ZnCd2Mg2S5 (Imm2, #44); PBEsol (remark: without LO-TO splitting); highest-frequency Γ mode without LO–TO splitting 395 cm⁻¹
In3AuSr3Ge2 (P31m, #157); r2SCAN; density of states within about 0.4 eV of the Fermi energy 0.224 states/eV per atom
Ga3Rh4Sc (10-10) (R-3m, #166), 5.0 Å film; r2SCAN; surface energy 1.90 J/m2
In5Ga2Sn4 (C2/m), Pb substituting for Sn (8-fold site), 1 in 12; MS-B86bl (remark: doubtful: it includes the strain energy of another functional's geometry); energy of substitution 0.09 eV
Hf3Mn8Al (P3m1), neutral Hf vacancy (next to 4 Hf and 12 Mn), 36-atom cell; LDA; density of states within about 0.4 eV of the Fermi energy 1.181 states/eV per atom; largest local spin magnetic moment μ_spin 0.003 μB
MnFe2Ge (F-43m), (110) surface, 7.9 Å film; HSE06; calculated band gap 0.00 eV
Pt3Sr (R-3m, #166), neutral V_Sr defect (16-fold site), 36-atom cell, Pt-rich; r2SCAN; formation energy 0.21 eV
perovskite GaYO3 (Pnma, #62), Ba_Y defect, 1 in 8; PBEsol; energy of substitution 5.00 eV
VTiO4 (Pmma, #51); BEEF-vdW (remark: doubtful: it includes the strain energy of another functional's geometry); E_form -2.70 eV atom⁻¹
GaBiO3 (001) (P21/c, #14), 3.8 Å film; r2SCAN+rVV10; surface energy 0.55 J/m2
vanadium trifluoride (VF3) (Pm-3m, #221), neutral F_i defect, 32-atom cell; r2SCAN; max. displacement of host atoms 0.108 Å
Pt4CoFe3 (110) (P4/mmm, #123), 5.7 Å film; HISS (remark: doubtful: the cells may be in different spin or electronic states, so their differences needn't come from the stated change); density of states within about 0.2 eV of the Fermi energy 0.307 states/eV per atom; spin polarisation of the electronic states near the Fermi level -26.68 %; largest local spin magnetic moment μ_spin 3.728 μB
Au4TiMg (Cmmm, #65); OFR2; density of states within about 0.2 eV of the Fermi energy 0.371 states/eV per atom
TiZr2HfSe8 (P3m1, #156), Te_Se defect (site 7 of 8), 1 in 32; r2SCAN+D3(BJ); energy of substitution 0.95 eV
Zn4Ge4TeSe3 (P3m1); MACE-MPA-0 (machine-learned potential); mean atomic volume 21.5 Å^3/atom
Cu3Au-type Pt3Cr, Au_Cr defect, 25% Au; PBEsol; a-axis lattice constant 3.885 Å; mean distance between the dopant and its 12 nearest neighbours 2.793 Å; change in average atomic volume 1.842 %
Sc2SbS (11-20) (R3m, #160), 7.4 Å film; HSE06 (remark: doubtful); calculated minimum direct band gap 0.323 eV
In2Sc2S (11-20) (R-3m, #166), 3.5 Å film; EV93; density of states within about 0.2 eV of the Fermi energy 1.192 states/eV per atom
TiZr5N6 (P-3m1, #164), Hf_Ti defect, 1 in 4; PBEsol; energy of substitution -0.19 eV
antifluorite dimagnesium silicide; r2SCAN; a-axis lattice constant 6.328 Å; density ρ 2.011 g/cm3; nearest-neighbor distance averaged over all atoms 2.740 Å; mean bond length at the Si site for 8-fold coordination 2.740 Å [experiment: a = 6.34 Å (300 K), density = 1.94 g/cm³ (fluorite, 293 K)]
GaZnAg2Ca4 (R-3m, #166), Cd_Ag defect, 1 in 8; PBEsol; density of states within about 0.4 eV of the Fermi energy 0.620 states/eV per atom
PtSn2Se6 (P-31m, #162), neutral F_i defect, 27-atom cell, from the pure elements; SOGGA (remark: doubtful: it includes the strain energy of another functional's geometry); formation energy -1.10 eV
CoTeI (Pmmn, #59); r2SCAN; density of states within about 0.4 eV of the Fermi energy 0.379 states/eV per atom
BeCN2 (100) (I-4m2, #119), 5.9 Å film; LDA; calculated minimum direct band gap 4.384 eV